{"compound": "IrSbAs", "space_group": "P2₁/c, No. 14", "method": "Slack's formula on r2SCAN's elastic constants", "Slack-model lattice thermal conductivity κL at 300 K [W/mK]": 17.2}